formula  symmetry  case  theory  remark  result  experiment
stannite copper cadmium tin sulfide  I-42m  Ir_Sn, 1 in 4  DFT-r2SCAN  -  theoretical maximum gap around the Fermi energy 0.310 eV; theoretical ε(lowest unoccupied) − ε(highest occupied) 0.000 eV  undoped Cu2CdSnS4 (tetragonal, I-42m): band gap 1.4 eV
hexagonal TaIrAl  P-62m  Al_Ta (q = 0), 27-atom cell  DFT-HSE06  -  density of states within about 0.4 eV of the Fermi energy 0.306 states/eV per atom  -
trigonal YbAl2Ge2(0001) surface  P-3m1  6.7 Å film  MGGAC  4f levels left out  conduction band minimum below the vacuum level 3.82 eV  -
orthorhombic BaMgAl2Si  Imm2  Va_Ba (q = 0), 25-atom cell  DFT-r2SCAN  -  mean radial displacement of the defect's first coordination shell (positive outward) -0.036 Å; maximum atomic displacement in the host lattice 0.174 Å  -
hexagonal CmCl3  P6_3/m  -  DD-r²SCANH  -  highest spin moment of any atom 6.590 Bohr magnetons  -
PbTiO3  C2/c  P substituting for O (site 2 of 3), 1 in 24  TASK  -  total spin moment ms of the cell 1 Bohr magnetons; highest spin moment of any atom 0.357 Bohr magnetons  -
rhombohedral Li2CaAg2As2(11-20) surface  R-3m  11.0 Å film  DFT-r2SCAN  -  conduction band minimum below the vacuum level 4.18 eV  -
MgCdS2  Pmmn  (010) surface, 13.2 Å film  DFT-HSE06  -  theoretical min. direct gap 2.276 eV  -
trigonal CdSb2O6  P-31m  H_i (q = 0), 27-atom cell, from the pure elements  BLYP  doubtful: it includes the strain energy of another functional's geometry  formation energy 0.45 eV  -
tetragonal Zr4Zn3Al(110) surface  P4/mmm  4.3 Å film  DFT-r2SCAN  -  density of states within about 0.2 eV of the Fermi energy 1.183 states/eV per atom  -
orthorhombic UMoC2(001) surface  Pnma  5.5 Å film  LDA (VWN)  -  density of states within about 0.2 eV of the Fermi energy 1.323 states/eV per atom  -
triclinic Sr3Ga3N5  P-1  -  DFT-PBEsol  -  theoretical maximum gap around the Fermi energy 1.481 eV; theoretical ε(lowest unoccupied) − ε(highest occupied) 1.481 eV  -